Relaxed structures from a DFT study of the aqueous cleavage of the Si-N bond of SiF3-NHSi(CH3)3 (a cluster model of SiCN) by OH⁻; 3 further explicit waters

They can include metastable forms and fragments. Learned potentials proposed many of the starting structures.

The reactants' complex (3 C, 3 F, 17 H, 1 N, 4 O and 2 Si atoms, charge -1, singlet), relaxed in B3LYP-D4 in a continuum of water:
30
pbc="F F F"
C 2.914 0.071 0.779
Si 1.258 -0.819 0.786
C 1.562 -2.649 0.48
C 0.482 -0.619 2.483
N 0.198 -0.159 -0.397
Si 0.3 -0.109 -2.011
F -0.889 -0.856 -2.813
F 1.622 -0.735 -2.704
F 0.241 1.365 -2.682
O -2.177 2.916 -1.676
O -0.761 2.236 0.552
O -2.37 -0.977 0.231
O -3.846 0.644 -1.507
H 2.778 1.148 0.973
H 3.595 -0.33 1.549
H 3.411 -0.032 -0.2
H 2.033 -2.812 -0.504
H 0.612 -3.21 0.494
H 2.225 -3.084 1.248
H -0.49 -1.135 2.54
H 0.314 0.444 2.722
H 1.137 -1.043 3.263
H -1.548 2.717 -2.386
H -1.658 2.741 -0.848
H 0.007 2.806 0.706
H -0.377 1.365 0.217
H -1.429 -0.688 0.024
H -2.509 -0.715 1.154
H -3.288 1.448 -1.595
H -3.348 0.071 -0.88

The products' complex (3 C, 3 F, 17 H, 1 N, 4 O and 2 Si atoms, charge -1, singlet), relaxed in B3LYP-D4 in a continuum of water:
30
pbc="F F F"
C 0.101 1.069 2.309
Si -1.137 -0.134 1.597
C -0.322 -1.434 0.533
C -2.094 -0.956 2.982
N -2.181 0.803 0.531
Si 2.736 0.071 -2.019
F 3.255 -0.868 -0.677
F 2.258 1 -3.347
F 4.309 0.253 -2.463
O 1.876 -1.227 -2.639
O 2.049 1.209 -0.999
O -0.799 -0.484 -3.247
O -0.66 1.783 -1.606
H 0.831 0.546 2.949
H 0.654 1.592 1.514
H -0.404 1.831 2.927
H 0.348 -2.069 1.136
H -1.076 -2.089 0.065
H 0.273 -0.974 -0.27
H -2.852 -1.649 2.581
H -2.613 -0.207 3.603
H -1.42 -1.533 3.638
H -2.904 0.265 0.048
H 1.905 -2.015 -2.076
H 2.128 0.986 -0.06
H -2.64 1.605 0.967
H 0.109 -0.822 -3.096
H -0.822 0.34 -2.706
H -1.186 1.462 -0.82
H 0.279 1.647 -1.357

An intermediate (3 C, 3 F, 17 H, 1 N, 4 O and 2 Si atoms, charge -1, singlet), relaxed in B3LYP-D4 in a continuum of water:
30
pbc="F F F"
C 1.218 2.876 -0.422
Si 1.218 1.005 -0.484
C 2.94 0.373 -0.104
C 0.705 0.422 -2.186
N 0.186 0.308 0.758
Si -1.465 0.65 1.143
F -1.288 -0.111 2.71
F -1.859 2.046 1.927
F -1.737 1.412 -0.35
O -0.013 -2.51 -0.084
O -2.747 -0.391 0.796
O -0.833 -2.881 2.587
O -2.425 -1.974 -1.437
H 1.925 3.288 -1.163
H 0.22 3.285 -0.639
H 1.526 3.234 0.575
H 3.667 0.759 -0.838
H 2.978 -0.728 -0.137
H 3.27 0.694 0.898
H -0.32 0.741 -2.428
H 0.75 -0.676 -2.258
H 1.384 0.84 -2.95
H 0.715 -0.027 1.564
H 0.128 -1.563 0.147
H -2.934 -1.028 1.501
H -0.822 -2.474 -0.641
H -0.557 -2.877 1.643
H -0.996 -1.936 2.771
H -2.609 -1.344 -0.699
H -2.228 -1.412 -2.201

An intermediate (3 C, 3 F, 17 H, 1 N, 4 O and 2 Si atoms, charge -1, singlet), relaxed in B3LYP-D4 in a continuum of water:
30
pbc="F F F"
C 0.773 -2.842 -0.417
Si -0.198 -1.318 -0.858
C 0.323 -0.645 -2.516
C -2.033 -1.618 -0.791
N 0.155 0.019 0.332
Si 0.587 -0.295 2.198
F -0.752 -1.255 2.244
F 2.02 -0.9 1.664
F 0.972 -0.806 3.762
O 0.226 3.159 0.935
O -1.992 2.126 0.082
O 2.085 2.139 -0.569
O 0.488 1.272 2.623
H 0.539 -3.632 -1.15
H 1.857 -2.655 -0.45
H 0.514 -3.221 0.584
H 1.404 -0.429 -2.533
H -0.218 0.286 -2.752
H 0.108 -1.377 -3.313
H -2.312 -2.381 -1.536
H -2.593 -0.698 -1.021
H -2.346 -1.976 0.201
H 0.917 0.606 -0.051
H -0.668 0.648 0.304
H 1.878 2.355 -1.489
H -2.615 2.079 0.821
H -1.191 2.638 0.438
H 1.399 2.643 -0.016
H 0.299 4.036 1.334
H 0.374 2.042 1.939

An intermediate (3 C, 3 F, 17 H, 1 N, 4 O and 2 Si atoms, charge -1, singlet), relaxed in B3LYP-D4 in a continuum of water:
30
pbc="F F F"
C 1.45 -0.419 -1.183
Si 0.816 1.297 -0.849
C 0.256 2.163 -2.398
C 2.094 2.303 0.063
N -0.634 1.215 0.25
Si -1.97 -0.298 0.174
F -3.276 -1.368 -0.041
F -1.881 -0.114 -1.461
F -2.983 0.764 0.928
O 0.945 -0.572 2.603
O -1.018 -1.272 1.002
O -0.096 -3.507 -0.108
O -2.132 -2.855 2.829
H 2.34 -0.347 -1.83
H 1.748 -0.927 -0.253
H 0.702 -1.041 -1.695
H -0.166 3.154 -2.164
H 1.114 2.313 -3.073
H -0.506 1.578 -2.934
H 2.377 1.816 1.011
H 3.005 2.411 -0.549
H 1.717 3.313 0.294
H -0.316 1.228 1.226
H 1.743 -0.512 2.06
H 0.216 -0.839 1.963
H -1.157 2.092 0.143
H -0.444 -2.656 0.286
H 0.549 -3.218 -0.769
H -2.746 -3.437 2.359
H -1.747 -2.265 2.116
